DFT results

* Ba<sub>2</sub>CoAl [R3m], on the lattice of Ba2CoGa: DFT (PBEsol) (remark: without LO-TO splitting) ω<sub>max</sub>(Γ) 289 cm⁻¹
* K2H2SSe [Pm]: DFT (PBEsol) V/N 23.6 Å3/atom
* CoAsO<sub>4</sub> [C2/m]: HSE06+D3(BJ) computed E<sub>g</sub> (direct) 4.619 eV, Hill shear modulus 63.53 GPa, polycrystalline Young's modulus (Hill) 155.3 GPa, ν<sub>VRH</sub> 0.222
* ordered Cs<sub>0.4</sub>K<sub>0.6</sub>Cl<sub>0.2</sub>I<sub>0.8</sub> [Immm]: r2SCAN meta-GGA (remark: doubtful: the cell and its end members may not have kept one structure) mixing energy relative to Cs<sub>5</sub>ClI<sub>4</sub> and K<sub>5</sub>ClI<sub>4</sub> in the Immm structure 15.80 meV/atom
* Cs<sub>2</sub>AlH<sub>5</sub> [P4/mmm]: PET-MAD-S 1.6 (machine-learned potential) minimum optical phonon frequency ω<sub>min</sub> at the Γ point (imaginary modes negative) -68.99 cm⁻¹
* Ca<sub>2</sub>AgZn<sub>3</sub> [R-3m]: MACE-MPA-0 (machine-learned potential) incompressibility 46 GPa
* TiTe3 [P21/m]: HSE06+D3(BJ) electronic density of states near the Fermi level (within about 0.4 eV) 0.237 states/eV per atom, ω<sub>max</sub>(Γ) of the simulation cell 282.9 cm⁻¹
* ZrTi<sub>2</sub>S<sub>3</sub>Se<sub>3</sub> [P3m1], on the lattice of ZrSn2S3Se3: r²SCAN+D3(BJ) average nearest-neighbour interatomic distance 2.569 Å, mean Ti-site bond distance (CN = 6) 2.576 Å
* trigonal silver dicyanamide (AgC<sub>2</sub>N<sub>3</sub>), +4.5% shear strain between [0001] and [11-20]: r2SCAN meta-GGA energy relative to the unstrained structure 0.254 meV/atom, shear stress 0.127 GPa
* Ti<sub>2</sub>TaSn [P4/mmm]: DFT (PBEsol) (remark: without LO-TO splitting) ω<sub>max</sub>(Γ) 254 cm⁻¹
* tetradymite-type Bi2Te2Se [R-3m], -3% uniaxial strain along [1-100]: rVV10 energy relative to the unstrained structure 4.852 meV/atom, axial stress under uniaxial loading (tensile positive) -1.507 GPa
* Bi<sub>2</sub>O<sub>2</sub>Te [I4/mmm], -1.6% biaxial strain in the (001) plane: DFT-LDA electronic density of states near the Fermi level (within about 0.2 eV) 0.075 states/eV per atom
* BaSrZn2O4 [Pmn21]: DFT (PBEsol) static dielectric constant κ 17.2
* ZrZnGa<sub>2</sub> [P4/mmm], at 1.5 GPa: HSE06 hybrid DFT electronic density of states near the Fermi level (within about 0.2 eV) 0.217 states/eV per atom, mean Fermi velocity ⟨v<sub>F</sub>⟩ 9.794 10⁵ m/s
* K<sub>2</sub>Na<sub>2</sub>ZrS<sub>3</sub>Se [Cm]: HSE06 hybrid DFT computed E<sub>g</sub> (direct) 4.076 eV
* ordered Ta<sub>0.5</sub>Nb<sub>0.5</sub>Ru<sub>2</sub>Rh [P4/mmm]: DFT (PBEsol) stiffness matrix element C33 414.1 GPa, stiffness matrix element C44 211.0 GPa, ν<sub>VRH</sub> 0.283, isotropic aggregate V<sub>P</sub> 6.221 km s⁻¹, polycrystalline transverse sound velocity 3.423 km s⁻¹, Debye temperature from elastic constants 468.4 K
* BaIn<sub>2</sub>Ga<sub>2</sub> [I4/mmm], +1.2% biaxial strain in the (110) plane: PET-MAD-S 1.6 (machine-learned potential) (remark: without LO-TO splitting) ω<sub>max</sub>(Γ) 194 cm⁻¹
* 3R-NbS<sub>2</sub>: rVV10 electronic density of states near the Fermi level (within about 0.4 eV) 0.734 states/eV per atom, ω<sub>max</sub>(Γ) of the simulation cell 370.2 cm⁻¹
* Pd<sub>3</sub>TeS<sub>3</sub>Se<sub>2</sub> [Cm]: MACE-MPA-0 (machine-learned potential) E<sub>form</sub> -0.22 eV/atom
* Hf<sub>2</sub>NbN [Cmmm]: MACE-MPA-0 (machine-learned potential) minimum optical phonon frequency ω<sub>min</sub> at the Γ point (imaginary modes negative) 71.47 cm⁻¹
* Mg<sub>2</sub>LaZn<sub>2</sub> [I4/mmm], -3% biaxial strain in the (110) plane, other dimensions held: SevenNet-l3i5 (machine-learned potential) (remark: without LO-TO splitting) ω<sub>max</sub>(Γ) 260 cm⁻¹
* ordered Cs<sub>0.5</sub>K<sub>0.5</sub>TaO<sub>3</sub> [Fm-3m]: PBE0 computed VBM–CBM gap 4.09 eV
* ZnHg3S4 [I-42m]: HSE06 hybrid DFT (remark: without LO-TO splitting) ω<sub>max</sub>(Γ) 295 cm⁻¹
* NaCa<sub>2</sub>InBr<sub>6</sub> [R3]: DFT (PBEsol) E<sub>form</sub> -1.77 eV/atom
* Ba<sub>2</sub>F<sub>2</sub>ClBr [P4mm]: r2SCAN meta-GGA unit-cell parameter a 4.461 Å, c 7.366 Å, mass per unit volume 4.849 g/cm^3, average nearest-neighbour interatomic distance 2.879 Å
* CdHgZn<sub>4</sub>Se<sub>6</sub> [P3m1]: DFT (PBEsol) Hill shear modulus 21.52 GPa, polycrystalline Young's modulus (Hill) 57.52 GPa, stiffness matrix element C11 85.94 GPa, stiffness matrix element C12 44.77 GPa, stiffness matrix element C13 38.74 GPa
* Mg2BiSbO6 [R-3]: DFT (PBEsol) CBM effective mass 0.80 m_e
* TaPt [Pmma]: DFT (PBEsol) V/N 15.9 Å3/atom
* Au<sub>2</sub>GeS<sub>3</sub> [Cc]: M06-2X computed VBM–CBM gap 3.65 eV
* Al<sub>2</sub>In<sub>2</sub>NAsSb<sub>2</sub> [Fmm2]: DFT (PBEsol) minimum optical phonon frequency ω<sub>min</sub> at the Γ point (imaginary modes negative) 53.24 cm⁻¹
* ordered K<sub>0.5</sub>Na<sub>0.5</sub>CuSe [P-3m1]: PET-OMAD-S+D3(BJ) (machine-learned potential) incompressibility 47 GPa
* Pb<sub>3</sub>CdSe<sub>2</sub>Te<sub>2</sub> [R3m]: DFT-LDA CBM effective mass 0.19 m_e